compound  symmetry  system  method  surface energy [J/m2]
Ga5NPAs3  Cm  (010) surface, 5.7 Å film  PBEsol  0.73